Simulation summary

Calculations on a substrate-free ZrO2 film 6 cation layers thick, cut parallel to the (001) plane of the monoclinic P21/c crystal (2×1 cell with bare faces: 1 Al substituted for Zr, 1 H_i, 54 Å² cell, dopant layer = outermost cation layer) with r2SCAN+rVV10 (remark: not checked against measurements; includes a lasting rearrangement of the host) yield a mean change on doping in the bond vectors of cation layer 1 (counted from the face near the dopants) of 0.80 Å, a mean change on doping in the bond vectors of cation layer 2 (counted from the face near the dopants) of 0.33 Å, a mean change on doping in the bond vectors of cation layer 3 (counted from the face near the dopants) of 0.10 Å, a mean change on doping in the bond vectors of cation layer 4 (counted from the face near the dopants) of 0.04 Å, a mean change on doping in the bond vectors of cation layer 5 (counted from the face near the dopants) of 0.03 Å and a mean change on doping in the bond vectors of cation layer 6 (counted from the face near the dopants) of 0.02 Å.
Calculations on a vacuum-separated HfO2 (001) slab containing 6 cation planes and constructed from the non-centrosymmetric orthorhombic structure (space group Pca2_1) (polar axis [001], (1×2) surface cell of 52 Å² with 2 × (OH⁻ adsorbed on the P+ surface, H⁺ on the P− surface) and 2 Al_Hf + 1 V_O, dopants at the slab center) with r2SCAN+rVV10 (remark: not checked against measurements; the doped film is only metastable) yield a mean change on doping in the bond vectors of cation layer 1 (counted from the polarization's positive face) of 0.05 Å, a mean change on doping in the bond vectors of cation layer 2 (counted from the polarization's positive face) of 0.07 Å, a mean change on doping in the bond vectors of cation layer 3 (counted from the polarization's positive face) of 0.22 Å, a mean change on doping in the bond vectors of cation layer 4 (counted from the polarization's positive face) of 0.60 Å, a mean change on doping in the bond vectors of cation layer 5 (counted from the polarization's positive face) of 0.58 Å and a mean change on doping in the bond vectors of cation layer 6 (counted from the polarization's positive face) of 0.38 Å.
Calculations on an unsupported (101) nanosheet comprising 6 cationic layers of t-HfO2 (P42/nmc) (indexed on a 3.6 × 3.6 × 5.2 Å cell, bare, doped with 2 N for O and 1 O vacancy per 45 Å² cell, dopants in the second cation layer) with r2SCAN+rVV10 (remark: not checked against measurements; the doped film is only metastable) yield a mean change on doping in the bond vectors of cation layer 1 (counted from the face near the dopants) of 0.49 Å, a mean change on doping in the bond vectors of cation layer 2 (counted from the face near the dopants) of 0.25 Å, a mean change on doping in the bond vectors of cation layer 3 (counted from the face near the dopants) of 0.08 Å, a mean change on doping in the bond vectors of cation layer 4 (counted from the face near the dopants) of 0.02 Å, a mean change on doping in the bond vectors of cation layer 5 (counted from the face near the dopants) of 0.01 Å and a mean change on doping in the bond vectors of cation layer 6 (counted from the face near the dopants) of 0.00 Å.
Calculations on a substrate-free ZrO2 film 6 cation layers thick, cut parallel to the (001) plane of the monoclinic P21/c crystal ((2×1) surface supercell, unpassivated, 2 Sc_Zr + 1 V_O per 54 Å², dopants in the central layers) with r2SCAN+rVV10 (remark: not checked against measurements; the doped film is only metastable) yield a mean change on doping in the bond vectors of cation layer 1 (counted from the surface, mean of both faces) of 0.24 Å, a mean change on doping in the bond vectors of cation layer 2 (counted from the surface, mean of both faces) of 0.35 Å and a mean change on doping in the bond vectors of cation layer 3 (counted from the surface, mean of both faces) of 0.23 Å.
With r2SCAN+rVV10, we obtain for a substrate-free film of 7 cation layers cut parallel to (0001) from a wurtzite-type GaN crystal (P63mc) (2×2 supercell, 3 × (OH⁻ on the +P face, H⁺ on the −P face), 1 Y_Ga per 35 Å² cell in the outermost −P cation layer) (remark: not checked against measurements) a mean change on doping in the bond vectors of cation layer 1 (counted from the polarization's positive face) of 0.00 Å, a mean change on doping in the bond vectors of cation layer 2 (counted from the polarization's positive face) of 0.00 Å, a mean change on doping in the bond vectors of cation layer 3 (counted from the polarization's positive face) of 0.00 Å, a mean change on doping in the bond vectors of cation layer 4 (counted from the polarization's positive face) of 0.01 Å, a mean change on doping in the bond vectors of cation layer 5 (counted from the polarization's positive face) of 0.02 Å and a mean change on doping in the bond vectors of cation layer 6 (counted from the polarization's positive face) of 0.05 Å.
With r2SCAN+rVV10, we obtain for a substrate-free ZrO2 film 6 cation layers thick, cut parallel to the (-111) plane of the monoclinic P21/c crystal (2x1 cell, bare film, Si-doped at 1 Zr sites, cell area 89 Å², dopants in the 2nd cation layer) (remark: not checked against measurements) a mean change on doping in the bond vectors of cation layer 1 (counted from the face near the dopants) of 0.15 Å, a mean change on doping in the bond vectors of cation layer 2 (counted from the face near the dopants) of 0.22 Å, a mean change on doping in the bond vectors of cation layer 3 (counted from the face near the dopants) of 0.05 Å, a mean change on doping in the bond vectors of cation layer 4 (counted from the face near the dopants) of 0.02 Å, a mean change on doping in the bond vectors of cation layer 5 (counted from the face near the dopants) of 0.01 Å and a mean change on doping in the bond vectors of cation layer 6 (counted from the face near the dopants) of 0.01 Å.
With r2SCAN+rVV10, we obtain for a freestanding anatase-phase (I41/amd) TiO2 nanosheet with (101) faces and 6 cation layers (2×1 cell, bare, 1 La on Ti sites and 1 F on O sites per 39 Å² cell, dopants in the second cation layer) (remark: not checked against measurements) a mean change on doping in the bond vectors of cation layer 1 (counted from the face near the dopants) of 0.31 Å, a mean change on doping in the bond vectors of cation layer 2 (counted from the face near the dopants) of 0.36 Å, a mean change on doping in the bond vectors of cation layer 3 (counted from the face near the dopants) of 0.09 Å, a mean change on doping in the bond vectors of cation layer 4 (counted from the face near the dopants) of 0.04 Å, a mean change on doping in the bond vectors of cation layer 5 (counted from the face near the dopants) of 0.02 Å and a mean change on doping in the bond vectors of cation layer 6 (counted from the face near the dopants) of 0.01 Å.
With r2SCAN+rVV10, we obtain for the 6-cation-layer rutile (P42/mnm) SnO2(110) slab in vacuum ((2×1) surface supercell, unpassivated, 2 Ga_Sn + 1 V_O per 43 Å², dopants in the central layers) (remark: not checked against measurements) a mean change on doping in the bond vectors of cation layer 1 (counted from the surface, mean of both faces) of 0.04 Å, a mean change on doping in the bond vectors of cation layer 2 (counted from the surface, mean of both faces) of 0.05 Å and a mean change on doping in the bond vectors of cation layer 3 (counted from the surface, mean of both faces) of 0.29 Å.
With r2SCAN+rVV10, we obtain for a vacuum-separated Hf0.5Zr0.5O2 (001) slab containing 6 cation planes and constructed from the non-centrosymmetric orthorhombic structure (space group Pca2_1) (polar axis ∥ c, Hf–Zr alternating planes, 1×2 cell, 2(OH⁻ on +P face + H⁺ on −P face), 2 Sm on Hf and 1 V_O per 53 Å² cell, dopants at the +P surface, in its outermost cation layer) (remark: not checked against measurements; includes a lasting rearrangement of the host) a mean change on doping in the bond vectors of cation layer 1 (counted from the polarization's positive face) of 0.53 Å, a mean change on doping in the bond vectors of cation layer 2 (counted from the polarization's positive face) of 0.21 Å, a mean change on doping in the bond vectors of cation layer 3 (counted from the polarization's positive face) of 0.06 Å, a mean change on doping in the bond vectors of cation layer 4 (counted from the polarization's positive face) of 0.02 Å, a mean change on doping in the bond vectors of cation layer 5 (counted from the polarization's positive face) of 0.01 Å and a mean change on doping in the bond vectors of cation layer 6 (counted from the polarization's positive face) of 0.00 Å.
With r2SCAN+rVV10, we obtain for the 6-cation-layer rutile (P42/mnm) TiO2(110) slab in vacuum (2×1 lateral cell (38 Å²), no adsorbates, 1 substitutional Be at Ti sites and 1 V_O, dopants in the subsurface cation layer) (remark: not checked against measurements) a mean change on doping in the bond vectors of cation layer 1 (counted from the face near the dopants) of 0.07 Å, a mean change on doping in the bond vectors of cation layer 2 (counted from the face near the dopants) of 0.65 Å, a mean change on doping in the bond vectors of cation layer 3 (counted from the face near the dopants) of 0.04 Å, a mean change on doping in the bond vectors of cation layer 4 (counted from the face near the dopants) of 0.01 Å, a mean change on doping in the bond vectors of cation layer 5 (counted from the face near the dopants) of 0.01 Å and a mean change on doping in the bond vectors of cation layer 6 (counted from the face near the dopants) of 0.00 Å.
Calculations on a substrate-free Hf0.5Zr0.5O2 film 6 cation layers thick, cut parallel to the (001) plane of the monoclinic P21/c crystal (Hf and Zr in alternate planes, 2×1 cell, bare, doped with 1 Ce for Hf per 53 Å² cell, dopants in the second cation layer at the face with the lower vacuum level before doping) with r2SCAN+rVV10 (remark: not checked against measurements) yield a mean change on doping in the bond vectors of cation layer 1 (counted from the face with the higher vacuum level before doping) of 0.01 Å, a mean change on doping in the bond vectors of cation layer 2 (counted from the face with the higher vacuum level before doping) of 0.01 Å, a mean change on doping in the bond vectors of cation layer 3 (counted from the face with the higher vacuum level before doping) of 0.02 Å, a mean change on doping in the bond vectors of cation layer 4 (counted from the face with the higher vacuum level before doping) of 0.05 Å, a mean change on doping in the bond vectors of cation layer 5 (counted from the face with the higher vacuum level before doping) of 0.12 Å and a mean change on doping in the bond vectors of cation layer 6 (counted from the face with the higher vacuum level before doping) of 0.10 Å.
With r2SCAN+rVV10, we obtain for a free-standing (110) film of 6 cation layers cut from rutile (P42/mnm) TiO2 (2×1 cell, bare, doped with 2 Y for Ti and 1 O vacancy per 38 Å² cell, dopants in the second cation layer) (remark: not checked against measurements) a mean change on doping in the bond vectors of cation layer 1 (counted from the face near the dopants) of 0.19 Å, a mean change on doping in the bond vectors of cation layer 2 (counted from the face near the dopants) of 1.07 Å, a mean change on doping in the bond vectors of cation layer 3 (counted from the face near the dopants) of 0.22 Å, a mean change on doping in the bond vectors of cation layer 4 (counted from the face near the dopants) of 0.07 Å, a mean change on doping in the bond vectors of cation layer 5 (counted from the face near the dopants) of 0.01 Å and a mean change on doping in the bond vectors of cation layer 6 (counted from the face near the dopants) of 0.01 Å.
With r2SCAN+rVV10, we obtain for a substrate-free ZrO2 film 6 cation layers thick, cut parallel to the (-111) plane of the monoclinic P21/c crystal (without passivation, 1 Nb and 1 N on Zr and O sites respectively, in a 44 Å² cell, dopants in the subsurface cation layer) (remark: not checked against measurements) a mean change on doping in the bond vectors of cation layer 1 (counted from the face near the dopants) of 0.07 Å, a mean change on doping in the bond vectors of cation layer 2 (counted from the face near the dopants) of 0.10 Å, a mean change on doping in the bond vectors of cation layer 3 (counted from the face near the dopants) of 0.04 Å, a mean change on doping in the bond vectors of cation layer 4 (counted from the face near the dopants) of 0.02 Å, a mean change on doping in the bond vectors of cation layer 5 (counted from the face near the dopants) of 0.01 Å and a mean change on doping in the bond vectors of cation layer 6 (counted from the face near the dopants) of 0.01 Å.
With r2SCAN+rVV10, we obtain for an unsupported (0001)-oriented slab of 6 cation layers from the P-3m1 hexagonal polymorph of La2O3 (indexed on a 3.9 × 3.9 × 6.1 Å cell, 2×2 cell, bare, doped with 1 Hf for La and 1 N for O per 53 Å² cell, dopants in the second cation layer) (remark: not checked against measurements) a mean change on doping in the bond vectors of cation layer 1 (counted from the face near the dopants) of 0.46 Å, a mean change on doping in the bond vectors of cation layer 2 (counted from the face near the dopants) of 0.39 Å, a mean change on doping in the bond vectors of cation layer 3 (counted from the face near the dopants) of 0.13 Å, a mean change on doping in the bond vectors of cation layer 4 (counted from the face near the dopants) of 0.05 Å, a mean change on doping in the bond vectors of cation layer 5 (counted from the face near the dopants) of 0.03 Å and a mean change on doping in the bond vectors of cation layer 6 (counted from the face near the dopants) of 0.03 Å.
With r2SCAN+rVV10, we obtain for a vacuum-separated Hf0.5Zr0.5O2 (111) slab containing 6 cation planes and constructed from the non-centrosymmetric orthorhombic structure (space group Pca2_1) (polar axis c, Hf and Zr in alternate planes, with 1 × (OH⁻ added on the positive face and H⁺ added on the negative face), doped with 2 N for O and 1 O vacancy per 45 Å² cell, dopants in the outermost cation layer at the polarization's negative face) (remark: not checked against measurements; includes a lasting rearrangement of the host) a mean change on doping in the bond vectors of cation layer 1 (counted from the polarization's positive face) of 0.00 Å, a mean change on doping in the bond vectors of cation layer 2 (counted from the polarization's positive face) of 0.00 Å, a mean change on doping in the bond vectors of cation layer 3 (counted from the polarization's positive face) of 0.00 Å, a mean change on doping in the bond vectors of cation layer 4 (counted from the polarization's positive face) of 0.02 Å, a mean change on doping in the bond vectors of cation layer 5 (counted from the polarization's positive face) of 0.11 Å and a mean change on doping in the bond vectors of cation layer 6 (counted from the polarization's positive face) of 0.58 Å.
Calculations on a free-standing (110) film of 6 cation layers cut from rutile (P42/mnm) TiO2 (2×1 cell, bare, doped with 1 Ba for Ti and 1 O vacancy per 38 Å² cell, dopants in the middle layers) with r2SCAN+rVV10 (remark: not checked against measurements) yield a mean change on doping in the bond vectors of cation layer 1 (counted from the surface, mean of both faces) of 0.04 Å, a mean change on doping in the bond vectors of cation layer 2 (counted from the surface, mean of both faces) of 0.12 Å and a mean change on doping in the bond vectors of cation layer 3 (counted from the surface, mean of both faces) of 0.56 Å.
With r2SCAN+rVV10, we obtain for the 6-cation-layer rutile (P42/mnm) GeO2(110) slab in vacuum (dopants in the surface cation layer: 1 Hf for Ge in a bare 2×1 cell of 36 Å²) (remark: not checked against measurements) a mean change on doping in the bond vectors of cation layer 1 (counted from the face near the dopants) of 0.14 Å, a mean change on doping in the bond vectors of cation layer 2 (counted from the face near the dopants) of 0.04 Å, a mean change on doping in the bond vectors of cation layer 3 (counted from the face near the dopants) of 0.01 Å, a mean change on doping in the bond vectors of cation layer 4 (counted from the face near the dopants) of 0.01 Å, a mean change on doping in the bond vectors of cation layer 5 (counted from the face near the dopants) of 0.00 Å and a mean change on doping in the bond vectors of cation layer 6 (counted from the face near the dopants) of 0.00 Å.
With r2SCAN+rVV10, we obtain for a vacuum-separated ZrO2 (100) slab containing 6 cation planes and constructed from the non-centrosymmetric orthorhombic structure (space group Pca2_1) (clean 1×2 slab, polar direction c, 1 V_O and 2 substitutional Dy on Zr sites per 51 Å² cell, dopants in cation layer 1 (surface)) (remark: not checked against measurements; the doped film is only metastable) a mean change on doping in the bond vectors of cation layer 1 (counted from the face near the dopants) of 0.78 Å, a mean change on doping in the bond vectors of cation layer 2 (counted from the face near the dopants) of 0.38 Å, a mean change on doping in the bond vectors of cation layer 3 (counted from the face near the dopants) of 0.13 Å, a mean change on doping in the bond vectors of cation layer 4 (counted from the face near the dopants) of 0.04 Å, a mean change on doping in the bond vectors of cation layer 5 (counted from the face near the dopants) of 0.02 Å and a mean change on doping in the bond vectors of cation layer 6 (counted from the face near the dopants) of 0.01 Å.
With r2SCAN+rVV10, we obtain for an unsupported (101) nanosheet comprising 6 cationic layers of t-Hf0.5Zr0.5O2 (P42/nmc) (indexed on a 3.6 × 3.6 × 5.2 Å cell, Hf and Zr in alternate planes, bare, doped with 1 Y for Hf and 1 interstitial H per 45 Å² cell, dopants in the outermost cation layer) (remark: not checked against measurements) a mean change on doping in the bond vectors of cation layer 1 (counted from the face near the dopants) of 0.23 Å, a mean change on doping in the bond vectors of cation layer 2 (counted from the face near the dopants) of 0.09 Å, a mean change on doping in the bond vectors of cation layer 3 (counted from the face near the dopants) of 0.03 Å, a mean change on doping in the bond vectors of cation layer 4 (counted from the face near the dopants) of 0.01 Å, a mean change on doping in the bond vectors of cation layer 5 (counted from the face near the dopants) of 0.01 Å and a mean change on doping in the bond vectors of cation layer 6 (counted from the face near the dopants) of 0.01 Å.
With r2SCAN+rVV10, we obtain for an unsupported (101) nanosheet comprising 6 cationic layers of t-ZrO2 (P42/nmc) (indexed on a 3.6 × 3.6 × 5.2 Å cell, bare, doped with 1 Ta for Zr and 1 N for O per 45 Å² cell, dopants in the middle layers) (remark: not checked against measurements) a mean change on doping in the bond vectors of cation layer 1 (counted from the surface, mean of both faces) of 0.04 Å, a mean change on doping in the bond vectors of cation layer 2 (counted from the surface, mean of both faces) of 0.06 Å and a mean change on doping in the bond vectors of cation layer 3 (counted from the surface, mean of both faces) of 0.12 Å.
Calculations on a free-standing α-Al2O3(0001) thin film (corundum, R-3c, 7 cation layers) (1 substitutional Ga on Al sites per 78 Å² cell, first cation layer, no adsorbates, 2×2 in-plane supercell, hkl relative to a 4.8 Å × 4.8 Å × 13.0 Å cell) with r2SCAN+rVV10 (remark: not checked against measurements) yield a mean change on doping in the bond vectors of cation layer 1 (counted from the face near the dopants) of 0.02 Å, a mean change on doping in the bond vectors of cation layer 2 (counted from the face near the dopants) of 0.01 Å, a mean change on doping in the bond vectors of cation layer 3 (counted from the face near the dopants) of 0.00 Å, a mean change on doping in the bond vectors of cation layer 4 (counted from the face near the dopants) of 0.00 Å, a mean change on doping in the bond vectors of cation layer 5 (counted from the face near the dopants) of 0.00 Å and a mean change on doping in the bond vectors of cation layer 6 (counted from the face near the dopants) of 0.00 Å.
Calculations on a vacuum-separated ZrO2 (100) slab containing 6 cation planes and constructed from the non-centrosymmetric orthorhombic structure (space group Pca2_1) (polar axis c, 1×2 cell, bare, doped with 2 N for O and 1 O vacancy per 51 Å² cell, dopants in the middle layers) with r2SCAN+rVV10 (remark: not checked against measurements; the doped film is only metastable) yield a mean change on doping in the bond vectors of cation layer 1 (counted from the surface, mean of both faces) of 0.16 Å, a mean change on doping in the bond vectors of cation layer 2 (counted from the surface, mean of both faces) of 0.22 Å and a mean change on doping in the bond vectors of cation layer 3 (counted from the surface, mean of both faces) of 0.24 Å.